Relaxed structures from a DFT study of the reaction AsH3(g) + CH3* → AsH2* + CH4(g) (exchange with a surface group; the molecule's H atom bonds to the surface group's C atom, and the rest of the molecule stays on the surface) at a surface Ga atom on otherwise clean GaAs(110)

They can include metastable forms and reference structures, such as a clean host or a free molecule. Learned potentials proposed many of the starting structures, and made any amorphous part.

A slab (As31CGa30H19), relaxed in r2SCAN+rVV10 with the first 24 atoms held:
81
Lattice="11.9806 0 0 0 11.2954 0 0 0 25" pbc="T T F"
H 0 0.529 6.033
H 3.994 0.529 6.033
H 7.987 0.529 6.033
H 1.997 3.73 6
H 5.99 3.73 6
H 9.984 3.73 6
H 0 6.176 6.033
H 3.994 6.176 6.033
H 7.987 6.176 6.033
H 1.997 9.378 6
H 5.99 9.378 6
H 9.984 9.378 6
As 0 1.412 7.282
As 3.994 1.412 7.282
As 7.987 1.412 7.282
Ga 1.997 2.824 7.282
Ga 5.99 2.824 7.282
Ga 9.984 2.824 7.282
As 0 7.06 7.282
As 3.994 7.06 7.282
As 7.987 7.06 7.282
Ga 1.997 8.472 7.282
Ga 5.99 8.472 7.282
Ga 9.984 8.472 7.282
Ga 4 5.569 9.241
Ga 7.981 5.568 9.238
Ga 11.979 5.568 9.235
Ga 3.996 11.216 9.23
Ga 7.986 11.226 9.245
Ga 11.979 11.222 9.244
As 1.998 4.161 9.291
As 5.99 4.151 9.306
As 9.982 4.16 9.295
As 1.996 9.807 9.293
As 5.993 9.807 9.294
As 9.981 9.812 9.289
As 4 1.335 11.231
As 7.989 1.324 11.266
As 11.976 1.324 11.265
Ga 1.991 2.739 11.259
Ga 9.98 2.748 11.274
Ga 6.004 2.754 11.305
As 3.997 6.953 11.274
As 7.991 6.953 11.265
As 11.97 6.963 11.255
Ga 1.995 8.369 11.252
Ga 5.997 8.374 11.256
Ga 9.977 8.386 11.252
As 1.998 4.181 13.235
As 1.98 9.827 13.234
As 6.012 9.829 13.241
As 9.969 9.828 13.235
Ga 3.995 11.195 13.213
As 6.002 4.113 13.326
As 9.977 4.156 13.291
Ga 4.035 5.569 13.336
Ga 7.961 5.573 13.322
Ga 11.975 5.585 13.307
Ga 11.963 11.246 13.319
Ga 7.986 11.289 13.345
Ga 2 8 14.791
Ga 6.018 8.005 14.807
Ga 9.98 8.004 14.799
Ga 9.953 2.306 14.866
Ga 1.842 2.542 15
As 4.03 1.43 15.12
Ga 6.176 2.76 15.391
As 7.984 1.114 15.507
As 11.951 1.105 15.491
As 0.006 6.814 15.459
As 4.004 6.847 15.466
As 8 6.806 15.479
H 3.87 0.475 16.284
H 5.155 4.513 16.98
C 5.96 3.78 17.066
As 1.873 3.89 17.237
H 6.881 4.316 17.302
H 2.579 5.194 17.474
H 5.739 3.087 17.881
H 0.542 4.201 17.855
H 2.459 3.095 18.374

A slab (As31CGa30H19), relaxed in r2SCAN+rVV10 with the first 24 atoms held:
81
Lattice="11.9806 0 0 0 11.2954 0 0 0 25" pbc="T T F"
H 0 0.529 6.033
H 3.994 0.529 6.033
H 7.987 0.529 6.033
H 1.997 3.73 6
H 5.99 3.73 6
H 9.984 3.73 6
H 0 6.176 6.033
H 3.994 6.176 6.033
H 7.987 6.176 6.033
H 1.997 9.378 6
H 5.99 9.378 6
H 9.984 9.378 6
As 0 1.412 7.282
As 3.994 1.412 7.282
As 7.987 1.412 7.282
Ga 1.997 2.824 7.282
Ga 5.99 2.824 7.282
Ga 9.984 2.824 7.282
As 0 7.06 7.282
As 3.994 7.06 7.282
As 7.987 7.06 7.282
Ga 1.997 8.472 7.282
Ga 5.99 8.472 7.282
Ga 9.984 8.472 7.282
Ga 4.003 5.57 9.241
Ga 7.987 5.568 9.238
Ga 11.972 5.569 9.237
Ga 0 11.221 9.244
Ga 3.995 11.215 9.227
Ga 7.984 11.227 9.246
As 1.997 4.168 9.288
As 5.993 4.153 9.305
As 9.982 4.154 9.297
As 1.997 9.806 9.294
As 5.992 9.805 9.295
As 9.981 9.813 9.289
As 4.002 1.337 11.227
As 7.986 1.322 11.267
As 11.977 1.325 11.266
Ga 1.991 2.74 11.251
Ga 9.978 2.746 11.279
Ga 6.007 2.755 11.302
As 3.995 6.948 11.276
As 7.994 6.956 11.264
As 11.967 6.963 11.258
Ga 1.994 8.365 11.251
Ga 5.995 8.368 11.255
Ga 9.979 8.397 11.258
As 1.99 4.197 13.239
As 1.983 9.822 13.233
As 6.021 9.812 13.244
As 9.966 9.855 13.238
Ga 4.006 11.173 13.192
As 6.006 4.107 13.327
As 9.971 4.141 13.282
Ga 4.048 5.568 13.342
Ga 7.971 5.569 13.316
Ga 11.946 5.588 13.312
Ga 11.972 11.255 13.325
Ga 7.975 0.011 13.357
Ga 1.83 2.396 14.81
Ga 2.018 7.994 14.791
Ga 5.997 7.987 14.816
Ga 9.996 8.025 14.79
Ga 9.936 2.453 15.048
As 4.03 1.412 15.113
Ga 6.175 2.763 15.402
As 7.972 1.112 15.506
As 11.943 1.117 15.512
As 0.01 6.831 15.455
As 3.997 6.81 15.489
As 8.015 6.822 15.462
H 3.817 0.442 16.254
C 5.879 3.81 17.049
H 4.84 4.134 17.108
H 6.509 4.702 17.06
As 9.911 3.82 17.287
H 10.797 4.994 17.6
H 6.11 3.193 17.92
H 8.625 4.336 17.862
H 10.309 2.927 18.431

A slab (As31CGa30H19), relaxed in r2SCAN+rVV10 with the first 24 atoms held:
81
Lattice="11.9806 0 0 0 11.2954 0 0 0 25" pbc="T T F"
H 0 0.529 6.033
H 3.994 0.529 6.033
H 7.987 0.529 6.033
H 1.997 3.73 6
H 5.99 3.73 6
H 9.984 3.73 6
H 0 6.176 6.033
H 3.994 6.176 6.033
H 7.987 6.176 6.033
H 1.997 9.378 6
H 5.99 9.378 6
H 9.984 9.378 6
As 0 1.412 7.282
As 3.994 1.412 7.282
As 7.987 1.412 7.282
Ga 1.997 2.824 7.282
Ga 5.99 2.824 7.282
Ga 9.984 2.824 7.282
As 0 7.06 7.282
As 3.994 7.06 7.282
As 7.987 7.06 7.282
Ga 1.997 8.472 7.282
Ga 5.99 8.472 7.282
Ga 9.984 8.472 7.282
Ga 4.003 5.574 9.246
Ga 7.983 5.571 9.241
Ga 11.976 5.573 9.238
Ga 0 11.217 9.24
Ga 3.998 11.212 9.226
Ga 7.982 11.222 9.241
As 1.998 4.169 9.286
As 5.991 4.153 9.306
As 9.983 4.161 9.293
As 1.998 9.804 9.296
As 5.992 9.801 9.296
As 9.98 9.812 9.29
As 4.001 1.335 11.227
Ga 1.992 2.739 11.246
As 7.986 1.324 11.259
As 11.979 1.319 11.263
Ga 9.981 2.741 11.265
Ga 6.003 2.757 11.305
As 3.998 6.952 11.281
As 7.992 6.956 11.267
As 11.968 6.965 11.259
Ga 1.997 8.368 11.259
Ga 5.996 8.373 11.264
Ga 9.977 8.392 11.258
As 1.999 4.208 13.222
As 6.016 9.807 13.242
Ga 4.013 11.182 13.2
As 5.998 4.119 13.326
As 9.968 4.153 13.272
Ga 7.959 5.581 13.326
Ga 11.957 5.589 13.313
As 1.992 9.813 13.253
As 9.964 9.832 13.25
Ga 11.973 11.228 13.312
Ga 7.971 11.285 13.331
Ga 4.049 5.597 13.364
Ga 1.823 2.415 14.787
Ga 2.002 7.976 14.815
Ga 9.988 7.99 14.804
Ga 9.955 2.319 14.851
Ga 6.009 8.124 14.988
As 4.024 1.437 15.117
Ga 6.184 2.787 15.396
As 7.982 1.126 15.489
As 11.95 1.116 15.507
As 0 6.796 15.47
As 3.998 6.825 15.497
As 8.007 6.794 15.463
H 3.777 0.475 16.258
C 5.981 3.771 17.087
H 5.09 4.399 17.072
H 6.854 4.404 17.252
As 6.269 9.481 17.253
H 7.658 9.832 17.698
H 5.572 10.721 17.748
H 5.905 3.055 17.908
H 5.906 8.58 18.406

A slab (As31Ga30H15), relaxed in r2SCAN+rVV10 with the first 24 atoms held:
76
Lattice="11.9806 0 0 0 11.2954 0 0 0 25" pbc="T T F"
H 0 0.529 6.033
H 3.994 0.529 6.033
H 7.987 0.529 6.033
H 1.997 3.73 6
H 5.99 3.73 6
H 9.984 3.73 6
H 0 6.176 6.033
H 3.994 6.176 6.033
H 7.987 6.176 6.033
H 1.997 9.378 6
H 5.99 9.378 6
H 9.984 9.378 6
As 0 1.412 7.282
As 3.994 1.412 7.282
As 7.987 1.412 7.282
Ga 1.997 2.824 7.282
Ga 5.99 2.824 7.282
Ga 9.984 2.824 7.282
As 0 7.06 7.282
As 3.994 7.06 7.282
As 7.987 7.06 7.282
Ga 1.997 8.472 7.282
Ga 5.99 8.472 7.282
Ga 9.984 8.472 7.282
Ga 0.004 5.571 9.24
Ga 3.984 5.573 9.243
Ga 7.991 5.572 9.239
Ga 0.002 11.223 9.242
Ga 3.992 11.215 9.229
Ga 7.989 11.219 9.241
As 1.995 4.153 9.303
As 5.989 4.167 9.287
As 9.986 4.161 9.295
As 1.996 9.805 9.296
As 5.991 9.805 9.295
As 9.987 9.811 9.289
As 3.988 1.334 11.232
Ga 5.999 2.736 11.247
As 0.001 1.317 11.263
As 7.994 1.32 11.265
Ga 9.992 2.744 11.27
Ga 1.982 2.75 11.295
As 3.989 6.952 11.277
As 7.995 6.964 11.259
As 11.975 6.959 11.265
Ga 1.992 8.377 11.264
Ga 5.989 8.373 11.26
Ga 9.985 8.39 11.256
As 5.996 4.201 13.226
As 9.998 9.826 13.246
Ga 3.979 11.193 13.217
As 1.984 4.115 13.308
As 9.998 4.158 13.28
Ga 0.03 5.582 13.323
Ga 3.945 5.577 13.348
Ga 8.012 5.597 13.321
As 1.973 9.816 13.262
As 5.997 9.821 13.252
Ga 7.997 11.235 13.318
Ga -0.001 11.285 13.346
Ga 6.153 2.416 14.808
Ga 2.003 7.976 14.829
Ga 5.996 7.977 14.802
Ga 9.991 7.992 14.807
Ga 10.014 2.319 14.859
As 3.942 1.456 15.135
Ga 1.774 2.781 15.377
As 8.014 1.117 15.511
As 11.972 1.11 15.507
As 0 6.798 15.481
As 4.009 6.802 15.495
As 7.995 6.801 15.476
H 4.14 0.5 16.289
As 1.979 4.097 17.427
H 0.522 3.816 17.764
H 2.419 2.837 18.166

A slab (As31Ga30H15), relaxed in r2SCAN+rVV10 with the first 24 atoms held:
76
Lattice="11.9806 0 0 0 11.2954 0 0 0 25" pbc="T T F"
H 0 0.529 6.033
H 3.994 0.529 6.033
H 7.987 0.529 6.033
H 1.997 3.73 6
H 5.99 3.73 6
H 9.984 3.73 6
H 0 6.176 6.033
H 3.994 6.176 6.033
H 7.987 6.176 6.033
H 1.997 9.378 6
H 5.99 9.378 6
H 9.984 9.378 6
As 0 1.412 7.282
As 3.994 1.412 7.282
As 7.987 1.412 7.282
Ga 1.997 2.824 7.282
Ga 5.99 2.824 7.282
Ga 9.984 2.824 7.282
As 0 7.06 7.282
As 3.994 7.06 7.282
As 7.987 7.06 7.282
Ga 1.997 8.472 7.282
Ga 5.99 8.472 7.282
Ga 9.984 8.472 7.282
Ga 0.004 5.57 9.24
Ga 3.983 5.572 9.243
Ga 7.993 5.572 9.238
Ga 0.002 11.224 9.244
Ga 3.992 11.214 9.227
Ga 7.988 11.219 9.242
As 1.995 4.152 9.305
As 5.989 4.168 9.287
As 9.986 4.159 9.294
As 1.995 9.805 9.295
As 5.991 9.805 9.295
As 9.987 9.812 9.289
As 3.988 1.331 11.23
Ga 5.995 2.738 11.247
As 0 1.321 11.265
As 7.991 1.321 11.265
Ga 9.989 2.745 11.271
Ga 1.983 2.75 11.3
As 3.989 6.953 11.276
As 8 6.963 11.258
As 11.974 6.956 11.266
Ga 1.988 8.376 11.262
Ga 5.994 8.366 11.255
Ga 9.989 8.394 11.259
As 5.994 4.201 13.228
As 6.003 9.806 13.248
As 10.001 9.838 13.247
Ga 3.989 11.173 13.203
As 1.985 4.118 13.317
As 9.996 4.16 13.279
Ga 0.027 5.584 13.331
Ga 3.943 5.58 13.346
Ga 8.01 5.597 13.321
As 1.969 9.819 13.255
Ga 7.994 11.235 13.318
Ga 0.004 0.003 13.353
Ga 6.155 2.41 14.803
Ga 1.981 7.985 14.824
Ga 5.986 7.971 14.81
Ga 9.981 8.002 14.803
Ga 10.017 2.325 14.861
As 3.955 1.426 15.112
Ga 1.815 2.775 15.382
As 0.002 1.131 15.518
As 8.019 1.118 15.51
As 3.986 6.809 15.492
As 7.991 6.801 15.476
As 11.963 6.805 15.484
H 4.151 0.481 16.275
H 3.563 3.966 17.402
As 2.046 4.024 17.467
H 1.989 2.704 18.229

A slab (As31Ga30H15), relaxed in r2SCAN+rVV10 with the first 24 atoms held:
76
Lattice="11.9806 0 0 0 11.2954 0 0 0 25" pbc="T T F"
H 0 0.529 6.033
H 3.994 0.529 6.033
H 7.987 0.529 6.033
H 1.997 3.73 6
H 5.99 3.73 6
H 9.984 3.73 6
H 0 6.176 6.033
H 3.994 6.176 6.033
H 7.987 6.176 6.033
H 1.997 9.378 6
H 5.99 9.378 6
H 9.984 9.378 6
As 0 1.412 7.282
As 3.994 1.412 7.282
As 7.987 1.412 7.282
Ga 1.997 2.824 7.282
Ga 5.99 2.824 7.282
Ga 9.984 2.824 7.282
As 0 7.06 7.282
As 3.994 7.06 7.282
As 7.987 7.06 7.282
Ga 1.997 8.472 7.282
Ga 5.99 8.472 7.282
Ga 9.984 8.472 7.282
Ga 0.004 5.57 9.241
Ga 3.983 5.572 9.243
Ga 7.992 5.571 9.238
Ga 0.003 11.224 9.243
Ga 3.991 11.215 9.228
Ga 7.988 11.219 9.242
As 1.995 4.151 9.307
As 5.989 4.168 9.286
As 9.986 4.159 9.295
As 1.994 9.804 9.295
As 5.991 9.805 9.295
As 9.987 9.811 9.289
As 3.988 1.335 11.229
Ga 5.996 2.74 11.247
As 0 1.322 11.263
As 7.991 1.325 11.262
Ga 9.991 2.748 11.273
Ga 1.983 2.753 11.307
As 3.988 6.951 11.277
As 7.998 6.961 11.259
As 11.974 6.953 11.268
Ga 1.989 8.374 11.261
Ga 5.992 8.366 11.255
Ga 9.987 8.389 11.255
As 5.996 4.202 13.229
As 6.002 9.814 13.243
As 9.995 9.839 13.235
Ga 3.987 11.181 13.202
As 1.984 4.115 13.329
As 9.997 4.158 13.287
Ga 0.027 5.585 13.337
Ga 3.945 5.578 13.349
Ga 8.012 5.598 13.325
As 1.972 9.817 13.252
Ga 7.993 11.241 13.313
Ga 0.003 11.289 13.344
Ga 6.147 2.407 14.804
Ga 1.989 7.986 14.825
Ga 5.993 7.981 14.804
Ga 9.979 8.014 14.798
Ga 10.018 2.318 14.865
As 3.948 1.428 15.116
Ga 1.787 2.77 15.393
As 8.014 1.117 15.508
As 11.975 1.105 15.51
As 4 6.815 15.49
As 7.993 6.809 15.476
As 11.96 6.821 15.482
H 4.156 0.476 16.271
H 1.905 5.22 17.063
As 2.115 3.811 17.578
H 0.636 3.662 17.893

A slab (As31Ga30H15), relaxed in r2SCAN+rVV10 with the first 24 atoms held:
76
Lattice="11.9806 0 0 0 11.2954 0 0 0 25" pbc="T T F"
H 0 0.529 6.033
H 3.994 0.529 6.033
H 7.987 0.529 6.033
H 1.997 3.73 6
H 5.99 3.73 6
H 9.984 3.73 6
H 0 6.176 6.033
H 3.994 6.176 6.033
H 7.987 6.176 6.033
H 1.997 9.378 6
H 5.99 9.378 6
H 9.984 9.378 6
As 0 1.412 7.282
As 3.994 1.412 7.282
As 7.987 1.412 7.282
Ga 1.997 2.824 7.282
Ga 5.99 2.824 7.282
Ga 9.984 2.824 7.282
As 0 7.06 7.282
As 3.994 7.06 7.282
As 7.987 7.06 7.282
Ga 1.997 8.472 7.282
Ga 5.99 8.472 7.282
Ga 9.984 8.472 7.282
Ga 3.993 5.581 9.249
Ga 7.993 5.581 9.246
Ga 11.976 5.578 9.245
Ga 0.001 11.212 9.237
Ga 4.001 11.205 9.221
Ga 7.978 11.214 9.238
As 1.995 4.166 9.288
As 5.993 4.169 9.287
As 9.984 4.158 9.293
As 1.998 9.803 9.3
As 5.991 9.793 9.305
As 9.981 9.812 9.293
As 3.997 1.321 11.23
Ga 1.985 2.722 11.237
Ga 6.002 2.736 11.243
As 7.988 1.306 11.269
As 11.976 1.301 11.268
Ga 9.983 2.73 11.258
As 3.998 6.965 11.276
As 7.995 6.975 11.262
As 11.969 6.979 11.262
Ga 1.998 8.382 11.278
Ga 5.997 8.39 11.3
Ga 9.978 8.408 11.275
As 1.995 4.211 13.192
As 6.006 4.225 13.205
As 9.97 4.176 13.236
Ga 4.039 11.133 13.187
Ga 11.961 5.607 13.318
As 6.006 9.726 13.331
As 1.996 9.793 13.3
As 9.97 9.81 13.303
Ga 7.943 11.21 13.32
Ga 11.979 11.216 13.326
Ga 4.003 5.651 13.38
Ga 8 5.66 13.354
Ga 9.977 2.367 14.814
Ga 1.778 2.47 14.794
Ga 6.2 2.476 14.807
Ga 2.025 7.929 14.871
Ga 9.95 7.946 14.87
As 3.989 1.452 15.105
Ga 5.993 8.271 15.354
As 8.02 1.131 15.517
As 11.94 1.131 15.52
As 4.016 6.776 15.518
As 7.963 6.778 15.505
As 11.975 6.773 15.483
H 4.018 0.527 16.294
As 5.836 9.745 17.31
H 7.324 9.733 17.596
H 5.584 8.555 18.221
